Calculated properties

- Li substituting for Ni in amorphous Ni$_{55}$W$_{45}$, avg. over sites: DFT (r2SCAN) (remark: not checked against measurements; a learned potential made the glass; only 1 site gave a value; sites were chosen for an easy hop of the host's atom) binding energy to a neighbouring Ni vacancy (positive if they attract) -0.36 eV